Calculated properties

crystal; symmetry; theory; result
LiV2O5; Pmn2_1; r2SCAN+U, with HSE06's ε∞; "highest Γ-point phonon frequency including LO–TO splitting 1079 cm⁻¹; largest principal refractive index 2.20"
Na4CoO3; Cc; r2SCAN+U, with HSE06's ε∞; highest Γ-point phonon frequency including LO–TO splitting 666 cm⁻¹
LaBi4Fe5O15; P1; r2SCAN+U, with HSE06's ε∞; highest Γ-point phonon frequency including LO–TO splitting 670 cm⁻¹
FeVSbO6; P4_2nm; r2SCAN+U, with HSE06's ε∞; "highest Γ-point phonon frequency including LO–TO splitting 802 cm⁻¹; largest principal refractive index 2.41"
Na2Gd2Ti3O10; I4/mmm; r2SCAN+U, with HSE06's ε∞; "highest Γ-point phonon frequency including LO–TO splitting 910 cm⁻¹; largest principal refractive index 2.11"
Fe3CrV4O16; C2; r2SCAN+U, with HSE06's ε∞; "highest Γ-point phonon frequency including LO–TO splitting 1050 cm⁻¹; birefringence in the static limit 0.201"
BiCu7O12; Im-3; r2SCAN+U, with PBEsol+U's ε∞; highest Γ-point phonon frequency including LO–TO splitting 616 cm⁻¹
FeVMoO7; P-1; r2SCAN+U, with HSE06's ε∞; highest Γ-point phonon frequency including LO–TO splitting 1043 cm⁻¹